DFT results

crystal & space group & system & theory & work function [eV] \\
\hline
Au$_{3}$Ni$_{4}$ (1 0 0) & I4/mmm, no. 139 & film thickness 4.1 Å & r2SCAN & 4.59 \\